Within HSE06+D3(BJ), HfSeTe [P2₁/m] is found to have a computed band gap E_g of 0.3 eV.